## SnKSb (P6₃mc, no. 186)
r2SCAN+rVV10 with independent particles and r2SCAN+rVV10's gap, at long wavelengths results
Δn(ω→0) in the IPA: 0.488
n(0) (IPA): 3.29